DFT results

crystal & case & method & remark & segregation energy at the preferred site with respect to the substitutional position in bulk Cu (negative = exothermic) [eV] \\
\hline
Pd at the Σ3 (112)[1-10] symmetric tilt grain boundary in fcc Cu & one solute atom per 0.63 nm² & PBEsol & the same calculation in r2SCAN missed its lab check & -0.13 \\